Computed values

formula & symmetry & method & interband ε2 (0.5 eV) & interband ε2 (0.75 eV) & interband ε2 (1 eV) & interband ε2 (1.25 eV) & interband ε2 (1.5 eV) & interband ε2 (2 eV) \\
\hline
CaAu$_{2}$Bi$_{2}$ intermetallic & P2$_{1}$/m & r²SCAN+rVV10 & 38 & 39 & 37 & 39 & 31 & 22 \\